compound, symmetry, system, functional, remark, result
monoclinic hafnium oxide, -, "tellurium replacing oxygen, on the O site with 4 Hf neighbours at a mean 2.20 Å, net spin 0 μB at charge +6 and 1 μB at charge +5", HISS, it has rearranged away from the named sites; one charge is never the lowest (negative U); an unsure charge correction, mass-weighted displacement ΔQ between charge states +6 and +5 6.84 amu^½ Å; maximum atomic displacement between charge states +6 and +5 1.06 Å
β-silicon nitride, -, "phosphorus replacing nitrogen, on the N site with 3 Si neighbours at a mean 1.73 Å, net spin 0 μB at charge +2 and 1 μB at charge +1", HISS, one charge is never the lowest (negative U), mass-weighted displacement ΔQ between charge states +2 and +1 3.87 amu^½ Å; maximum atomic displacement between charge states +2 and +1 0.59 Å
wurtzite GaN, P63mc, "interstitial Co, net spin 3 μB at charge +2 and 2 μB at charge +1", HISS, -, mass-weighted displacement ΔQ between charge states +2 and +1 1.45 amu^½ Å; maximum atomic displacement between charge states +2 and +1 0.07 Å
germanium-I, -, "interstitial titanium atom, net spin 2 μB at charge +2 and 3 μB at charge +1", r²SCAN, one charge would lose its carrier to a band, mass-weighted displacement ΔQ between charge states +2 and +1 1.53 amu^½ Å; maximum atomic displacement between charge states +2 and +1 0.08 Å
near-interface O vacancy in Al2O3/Al0.25Ga0.75N(0001), -, "2.9 Å into the amorphous Al2O3 from interface 2, the N face, (000-1), of Al0.25Ga0.75N against Al2O3, at a site bonded to 3 Al", HSE, one site in one model; includes a wider rearrangement of the stack; a lower structure may be missing; this method missed its lab check; includes rebonding, mass-weighted displacement ΔQ between charge states +2 and 0 17.5 amu^½ Å
O-vacancy defect near the interface of an amorphous Al2O3 film on amorphous SiO2, -, "4.7 Å into the amorphous SiO2 from interface 1, at a site bonded to 2 Si", HSE, one site in one model; this method missed its lab check; includes rebonding, mass-weighted displacement ΔQ between charge states +2 and 0 18.2 amu^½ Å
α-quartz silica, -, "interstitial hydrogen atom neighboring arsenic replacing silicon, net spin 1 μB at charge -1 and 0 μB at charge -2, in a metastable form at charge -2", HISS, it has rearranged away from the named sites; one charge is never the lowest (negative U); the pair isn't bound at some charges, mass-weighted displacement ΔQ between charge states -1 and -2 5.15 amu^½ Å; maximum atomic displacement between charge states -1 and -2 0.47 Å
monoclinic ZrO2, P21/c, "interstitial F, net spin 1 μB at charge 0 and 0 μB at charge -1, in a metastable form at charge -1", DD-r2SCAN, -, mass-weighted displacement ΔQ between charge states 0 and -1 3.43 amu^½ Å; maximum atomic displacement between charge states 0 and -1 0.33 Å
Si dangling bond (three O back bonds) near the SiO2/Si(001) interface (model 3), -, 3.6 Å into the amorphous SiO2 from interface 2, HSE, one site in one model; this method missed its lab check, mass-weighted displacement ΔQ between charge states +1 and 0 3.3 amu^½ Å
diamond cubic Si, Fd-3m, "Sn on Si's site next to interstitial H, net spin 0 μB at charge +1 and 1 μB at charge 0, in a metastable form at charge 0", r²SCAN, one charge is never the lowest (negative U), mass-weighted displacement ΔQ between charge states +1 and 0 1.47 amu^½ Å; maximum atomic displacement between charge states +1 and 0 0.41 Å
interstitial H near the interface between nitrided SiO2 and the polar faces of 4H-SiC, -, "2.1 Å into the 4H-SiC from interface 2, the C face, (000-1), of 4H-SiC against nitrided SiO2, bonded to 1 C at charge +1, bonded to 1 C at charge -1", HSE, one site in one model; this method missed its lab check; includes rebonding, mass-weighted displacement ΔQ between charge states +1 and 0 13.0 amu^½ Å
bixbyite In2O3, Ia-3, "S on O's site, net spin 0 μB at charge +4 and 1 μB at charge +3, in a metastable form at charge +4", HISS, the same atoms are lower as another defect; one charge is never the lowest (negative U), mass-weighted displacement ΔQ between charge states +4 and +3 7.79 amu^½ Å; maximum atomic displacement between charge states +4 and +3 0.88 Å
4H-SiC, P63mc, "interstitial Ta, net spin 0 μB at charge +1 and 1 μB at charge 0", HISS, -, mass-weighted displacement ΔQ between charge states +1 and 0 3.22 amu^½ Å; maximum atomic displacement between charge states +1 and 0 0.38 Å
near-interface N vacancy in Si3N4/Si(111), -, "2.2 Å into the amorphous Si3N4 from interface 2, at a site bonded to 3 Si", HSE, one site in one model; one charge is only metastable; this method missed its lab check; includes rebonding, mass-weighted displacement ΔQ between charge states 0 and -1 11.3 amu^½ Å
hydrogen interstitial close to the amorphous Al2O3/amorphous InGaZn4O7 interface, -, "4.4 Å into the amorphous InGaZn4O7 from interface 2, bonded to 1 O at charge +1, bonded to 1 In + 1 Zn at charge -1", HSE, one site in one model; one charge is only metastable; the glass itself may hold the carrier; its depth differs with its charge; this method missed its lab check; includes rebonding, mass-weighted displacement ΔQ between charge states +1 and -1 8.7 amu^½ Å
monoclinic InGaZnO4 (IGZO), P2/m, "interstitial hydrogen atom neighboring a vacant zinc site, with its cations ordered, net spin 1 μB at charge +2 and 0 μB at charge +1", HSE, -, mass-weighted displacement ΔQ between charge states +2 and +1 2.88 amu^½ Å; maximum atomic displacement between charge states +2 and +1 0.19 Å
interstitial O near the interface of orthorhombic HfO2(100) on amorphous SiO2, -, "6.2 Å into the amorphous SiO2 from interface 2, bonded to 2 Si at charge 0, bonded to 2 Si at charge -2", HSE, one site in one model; a metastable level; the defect moves or rebonds away from this site; its depth differs with its charge; this method missed its lab check; includes rebonding, mass-weighted displacement ΔQ between charge states 0 and -1 25.7 amu^½ Å
zinc-blende Si0.5Ge0.5, -, "technetium replacing silicon, an ordered alloy, net spin 2 μB at charge +1 and 1 μB at charge 0", HSE, -, mass-weighted displacement ΔQ between charge states +1 and 0 0.98 amu^½ Å; maximum atomic displacement between charge states +1 and 0 0.05 Å
wurtzite AlN, P63mc, "Zn on Al's site, net spin 1 μB at charge 0 and 0 μB at charge -1", DD-r2SCAN, -, mass-weighted displacement ΔQ between charge states 0 and -1 1.83 amu^½ Å; maximum atomic displacement between charge states 0 and -1 0.20 Å
cubic boron arsenide, -, "vacant boron site, net spin 2 μB at charge -1 and 1 μB at charge -2", HSE, the spin is unsure, mass-weighted displacement ΔQ between charge states -1 and -2 2.35 amu^½ Å; maximum atomic displacement between charge states -1 and -2 0.13 Å
O-vacancy defect near the interface of an amorphous HfO2 film on amorphous In3GaZn2O8, -, "4.3 Å into the amorphous HfO2 from interface 2, at a site bonded to 3 Hf", HSE, one site in one model; one charge is only metastable; a lower structure may be missing; this method missed its lab check; includes rebonding, mass-weighted displacement ΔQ between charge states +2 and 0 24.9 amu^½ Å
wurtzite ZnO, P63mc, "Mn on Zn's site, net spin 3 μB at charge +2 and 4 μB at charge +1", r²SCAN, one charge would lose its carrier to a band, mass-weighted displacement ΔQ between charge states +2 and +1 1.78 amu^½ Å; maximum atomic displacement between charge states +2 and +1 0.17 Å
alpha-Al2O3, R-3c, "Ca on Al's site, net spin 3 μB at charge +2 and 2 μB at charge +1", HISS, the spin is unsure, mass-weighted displacement ΔQ between charge states +2 and +1 1.82 amu^½ Å; maximum atomic displacement between charge states +2 and +1 0.18 Å
cubic diamond (carbon), -, "aluminum at a substitutional site, net spin 1 μB at charge 0 and 0 μB at charge -1", r²SCAN, -, mass-weighted displacement ΔQ between charge states 0 and -1 0.23 amu^½ Å; maximum atomic displacement between charge states 0 and -1 0.02 Å
interstitial hydrogen near the Si2N2O/Si(001) heterointerface, -, "4.5 Å into the amorphous Si2N2O from interface 2, bonded to 1 N at charge +1, bonded to 2 Si at charge -1", HSE, one site in one model; one charge is only metastable; this method missed its lab check; includes rebonding, mass-weighted displacement ΔQ between charge states 0 and -1 2.7 amu^½ Å